First-principles data

[PBEsol ΔSCF on r2SCAN+rVV10 geometries] pristine Mo(110), C atom (bonded to 3 H and C) of intact adsorbed SiMe3(OEt), θ = 0.89 nm⁻² (remark: its lab check passed, but had no case like this): C 1s binding energy (referenced to the Fermi level, calibrated to one measured line) = 285.10 eV
[DD-RSH-CAM] zinc telluride, tellurium-site tin: emission FWHM at room temperature for electron capture in charge state 0 = 0.32 eV
[HSE06 + transition-state theory with r2SCAN prefactors] interstitial H in amorphous In-Ga-Zn-O with an In:Ga:Zn atomic ratio of 1:3:2, S2 (168-atom structural model) (remark: a learned potential made the glass; the activation energy is too high, to judge by measurements): trap-limited defect diffusivity at 100 °C as log10(D in cm²/s), E_F at the CBM, trapping in charge state -1 = -19.1, trap-limited defect diffusivity at 200 °C as log10(D in cm²/s), E_F at the CBM, trapping in charge state -1 = -15.2, trap-limited defect diffusivity at 300 °C as log10(D in cm²/s), E_F at the CBM, trapping in charge state -1 = -12.7, trap-limited defect diffusivity at 400 °C as log10(D in cm²/s), E_F at the CBM, trapping in charge state -1 = -10.9
[r2SCAN meta-GGA] Al-substituted R3m InGaZnO4 (Zn-site fraction 6.25%, dopant density 7.7×10²⁰ cm⁻³), crystal with Ga and Zn in separate layers, periodic array of neutral dopants, at the undoped r2SCAN lattice, site symmetry 3m (remark: not checked against measurements): mean radius R_1 of the first coordination shell of Al = 1.808 angstrom, smallest interatomic separation between Al and its nearest neighbors (NN) = 1.807 angstrom, maximum nearest-neighbor (NN) distance d_max of Al = 1.812 angstrom, magnitude of the Al off-centring from the lattice site = 0.01 angstrom, average nearest-neighbor distance of the replaced atom in the undoped crystal = 1.987 angstrom